DFT results

[PBE] ordered In₀.₂Ga₀.₄Al₀.₄P (space group Imm2): average volume per atom = 21.9 Å³/atom
[PBE] PbSiGe₂ (space group P3m1): average volume per atom = 27.3 Å³/atom